1. YScAgCu [No. 99], point defect Pd_Cu, 1 in 8: LDA (remark: doubtful: it includes the strain energy of another functional's geometry) substitution energy -1.5 eV
2. La3GeSe2 [No. 12], point defect Sb_Ge, 1 in 5: HSE06 substitution energy -0.6 eV
3. V2MoIr [Fm-3m], Zr substituting for V, 1 in 16: PET-OMat-S (machine-learned potential) substitution energy 0.2 eV
4. In2GeSTe2 [No. 107], point defect Br_S, 1 in 5: LDA (remark: doubtful: it includes the strain energy of another functional's geometry) substitution energy -0.4 eV
5. C15 NbCr2, point defect Ga_Cr, 1 in 16: PBEsol substitution energy -0.7 eV
6. La2Ir3PdAl4 [P-4m2], Au substituting for Pd, 1 in 4: TM (remark: doubtful: it includes the strain energy of another functional's geometry) substitution energy 0.7 eV
7. In2Ga4AlSb7 [No. 44], point defect Se_Sb (next to 1 Ga and 3 In), 1 in 14: PET-OMat-S (machine-learned potential) substitution energy -0.6 eV
8. Y4SiSb2 [No. 122], point defect Ti_Y, 1 in 16: PBEsol substitution energy 1.4 eV
9. TaRuNiCu [No. 47], point defect Sc_Ta, 1 in 8: r2SCAN substitution energy -0.6 eV
10. TiNb5Al2C4 [No. 156], point defect Sn_Nb (site 2 of 5), 1 in 20: r2SCAN+D3(BJ) substitution energy 4.1 eV
11. BaCaRu2O8 [No. 2], point defect Cl_O (4-fold site), 1 in 24: HSE06 substitution energy 0.4 eV
12. FeSi2 [No. 123], point defect Ge_Si, 1 in 16: r2SCAN substitution energy 0.7 eV
13. La2Ir3AgSb4 [No. 21], point defect Sn_Sb (site 3 of 3), 1 in 12: PET-MAD-S 1.6 (machine-learned potential) substitution energy 0.2 eV
14. SrSn2Te3 [No. 12], point defect S_Te (site 1 of 2), 1 in 15: PBEsol substitution energy -0.4 eV
15. CrSeI [No. 11], point defect Sb_Se, 1 in 8: LDA (remark: doubtful) substitution energy 1.8 eV
16. Ta6MoC7 [No. 12], point defect Hf_Ta (site 1 of 3), 1 in 18: r2SCAN (remark: doubtful) substitution energy -0.9 eV
17. OsRuP4 [No. 10], point defect Co_Ru, 1 in 8: r2SCAN+rVV10 substitution energy 0.9 eV
18. BaMg2Ag4Zn [No. 166], point defect Pt_Ag (13-fold site), 1 in 16: PET-OMat-S (machine-learned potential) substitution energy -1.0 eV
19. NbCo2 [No. 227], point defect Na_Nb, 1 in 8: HSE06 (remark: doubtful: it includes the strain energy of another functional's geometry) substitution energy -7.3 eV
20. Ba2Au3SnSb4 [No. 21], point defect Sr_Ba, 1 in 6: PET-OMAD-S (machine-learned potential) substitution energy 0.4 eV
21. A15 Mo3Sn [No. 223], point defect Bi_Sn, 1 in 8: PBEsol substitution energy 1.7 eV
22. Hf4GaSnN2 [No. 187], point defect Zr_Hf (site 2 of 2), 1 in 16: r2SCAN+SOC (remark: doubtful: it includes the strain energy of another functional's geometry) substitution energy -0.1 eV
23. BaMg2Si2 [No. 139], point defect Al_Mg, 1 in 10: r2SCAN+SOC substitution energy 0.3 eV
24. ordered Ga0.625Al0.375Sb [No. 8], point defect Sn_Sb (site 2 of 8), 1 in 24: LDA (remark: doubtful: it includes the strain energy of another functional's geometry) substitution energy 0.6 eV
25. YAg5Al7 [No. 5], point defect Cd_Al (next to 6 Ag, 7 Al and 1 Y), 1 in 14: PBEsol substitution energy 0.1 eV
26. Ba2ZrRuO6 [No. 139], point defect F_O, 1 in 18: r2SCAN substitution energy -0.9 eV
27. CaB2N3H13 [P21/c], C substituting for N (site 3 of 3), 1 in 12: r2SCAN+D4 (remark: doubtful: it includes the strain energy of another functional's geometry) substitution energy 3.0 eV
28. ordered YAs0.25Sb0.75 [No. 65], point defect Si_As, 1 in 4: PBEsol substitution energy 2.0 eV
29. Hg2Zn3S5 [Cm], Al substituting for Zn (site 3 of 3), 1 in 9: rev-vdW-DF2 (remark: doubtful: it includes the strain energy of another functional's geometry) substitution energy -0.2 eV
30. GeKTe3 [P-1], Rb substituting for K, 1 in every 6 substituted: r2SCAN substitution energy -0.1 eV
31. Mo5RuAgAl [No. 25], point defect Sn_Al, 1 in 4: r2SCAN substitution energy 1.3 eV
32. Ag2Ga2Se3Te [C2], Sn substituting for Ga, 1 in 8: HSE06 (remark: doubtful: it includes the strain energy of another functional's geometry) substitution energy 1.6 eV